Ti3Li (P4/mmm); r²SCAN; mass density 3.422 g/cc; mean nearest-neighbour (NN) spacing 2.793 Å; unit cell dimension a 2.793 Å; lattice parameter c 9.366 Å; avg. NN distance at the Li site (12 neighbors) 3.129 Å
RhCu2 (P-62m); r²SCAN; mass density 10.03 g/cc; mean nearest-neighbour (NN) spacing 2.518 Å; unit cell dimension a 7.220 Å; lattice parameter c 2.530 Å; avg. NN distance at the Rh site (11 neighbors) 2.576 Å
Na4PdPtSe4 (Cm); r²SCAN; mass density 5.233 g/cc; mean nearest-neighbour (NN) spacing 2.677 Å; unit cell dimension a 10.73 Å; lattice constant b 3.710 Å; lattice parameter c 11.31 Å; angle between the a and c axes of the conventional cell 90.34 degrees
GaAlInBP4 (Pm); HSE06; mass density 3.785 g/cc; mean nearest-neighbour (NN) spacing 2.200 Å; unit cell dimension a 5.357 Å; lattice constant b 3.726 Å; lattice parameter c 7.610 Å; angle between the a and c axes of the conventional cell 90.13 degrees
Ti2SnSe6 (P-3m1); r²SCAN+D3(BJ); mass density 5.417 g/cc; mean nearest-neighbour (NN) spacing 2.602 Å; unit cell dimension a 3.649 Å; lattice parameter c 18.30 Å; avg. NN distance at the Ti site (6 neighbors) 2.572 Å
InYAl4 (P-3m1); r²SCAN; mass density 4.356 g/cc; mean nearest-neighbour (NN) spacing 2.858 Å; unit cell dimension a 5.649 Å; lattice parameter c 8.597 Å; avg. NN distance at the In site (16 neighbors) 3.266 Å
In3GaAs3Bi (R3m); r²SCAN; mass density 6.001 g/cc; mean nearest-neighbour (NN) spacing 2.609 Å; unit cell dimension a 4.362 Å; lattice parameter c 42.72 Å; avg. NN distance at the Bi site (4 neighbors) 2.756 Å
Ti3C2Sn MAX phase; r²SCAN; mass density 5.973 g/cc; mean nearest-neighbour (NN) spacing 2.258 Å; unit cell dimension a 3.137 Å; lattice parameter c 18.68 Å; avg. NN distance at the Sn site (6 neighbors) 2.961 Å [observed: density = 5.95 g/cm³ (theoretical density from lattice parameters), a = 3.13, c = 18.65 Å (MAX phase)]
BaIr2Cd (R-3m); r²SCAN; mass density 10.13 g/cc; mean nearest-neighbour (NN) spacing 2.742 Å; unit cell dimension a 4.635 Å; lattice parameter c 16.76 Å; avg. NN distance at the Ir site (7 neighbors) 2.719 Å
Ca5As5P3 (Cm); r²SCAN; mass density 3.527 g/cc; mean nearest-neighbour (NN) spacing 2.527 Å; unit cell dimension a 7.080 Å; lattice constant b 12.23 Å; lattice parameter c 7.650 Å; angle between the a and c axes of the conventional cell 108.3 degrees
TaIr2In (Fm-3m); PBEsol; mass density 17.27 g/cc; mean nearest-neighbour (NN) spacing 2.769 Å; unit cell dimension a 6.395 Å; avg. NN distance at the Ir site (8 neighbors) 2.769 Å
Ca3Cu2Ga (P4/mmm); PBEsol; mass density 3.986 g/cc; mean nearest-neighbour (NN) spacing 3.042 Å; unit cell dimension a 3.485 Å; lattice parameter c 10.88 Å; avg. NN distance at the Cu site (8 neighbors) 3.031 Å
Cu2AgAl3S6 (C2); r²SCAN; mass density 3.659 g/cc; mean nearest-neighbour (NN) spacing 2.297 Å; unit cell dimension a 12.20 Å; lattice constant b 5.290 Å; lattice parameter c 7.624 Å; angle between the a and c axes of the conventional cell 110.4 degrees
Al8P5Sb3 (Pm); r²SCAN; mass density 3.246 g/cc; mean nearest-neighbour (NN) spacing 2.428 Å; unit cell dimension a 6.636 Å; lattice constant b 4.040 Å; lattice parameter c 14.04 Å; angle between the a and c axes of the conventional cell 90.00 degrees
TlGeGaF6 (P3); PBEsol; mass density 4.984 g/cc; mean nearest-neighbour (NN) spacing 2.006 Å; unit cell dimension a 5.562 Å; avg. NN distance at the Ge site (3 neighbors) 2.060 Å
K2NaLiSe2 (P-4m2); PBEsol; mass density 2.796 g/cc; mean nearest-neighbour (NN) spacing 2.960 Å; unit cell dimension a 4.601 Å; lattice parameter c 7.464 Å; avg. NN distance at the K site (9 neighbors) 3.419 Å
Ag2LiSbTe4 (I-42m); r²SCAN; mass density 5.317 g/cc; mean nearest-neighbour (NN) spacing 2.779 Å; unit cell dimension a 6.522 Å; lattice parameter c 12.55 Å; avg. NN distance at the Li site (4 neighbors) 2.848 Å
VFe2ScN (P4/mmm); r²SCAN; mass density 5.965 g/cc; mean nearest-neighbour (NN) spacing 2.137 Å; unit cell dimension a 3.940 Å; lattice parameter c 3.974 Å; avg. NN distance at the V site (2 neighbors) 1.987 Å
HfTeHBr (Cm); r²SCAN+D3(BJ); mass density 7.734 g/cc; mean nearest-neighbour (NN) spacing 2.468 Å; mean separation ⟨d⟩ between tellurium and its 6 closest neighbors 2.874 Å
Cs2CaCl4 (I4/mmm); r²SCAN; mass density 2.966 g/cc; mean nearest-neighbour (NN) spacing 2.918 Å; unit cell dimension a 5.379 Å; lattice parameter c 17.32 Å; average distance between each Cl atom and its closest neighbour 2.708 Å
TaTiN2 (Cmc21); r²SCAN; mass density 10.41 g/cc; mean nearest-neighbour (NN) spacing 2.176 Å; unit cell dimension a 5.566 Å; lattice constant b 5.827 Å; lattice parameter c 5.052 Å; avg. NN distance at the Ti site (6 neighbors) 2.185 Å
MgCd2ZnSe4 (R3m); HSE06; mass density 4.873 g/cc; mean nearest-neighbour (NN) spacing 2.566 Å; unit cell dimension a 4.228 Å; lattice parameter c 41.64 Å; avg. NN distance at the Se site (4 neighbors) 2.595 Å
CsRbLi4Bi2 (Pmm2); HSE06; mass density 4.246 g/cc; mean nearest-neighbour (NN) spacing 3.052 Å; unit cell dimension a 4.887 Å; lattice constant b 7.563 Å; lattice parameter c 7.027 Å; mean separation ⟨d⟩ between bismuth and its 6 closest neighbors 2.867 Å
CsRbHfCl6 (F-43m); r²SCAN; mass density 3.653 g/cc; mean nearest-neighbour (NN) spacing 2.724 Å; unit cell dimension a 10.35 Å; mean separation ⟨d⟩ between rubidium and its 12 closest neighbors 3.661 Å; mean separation ⟨d⟩ between cesium and its 12 closest neighbors 3.661 Å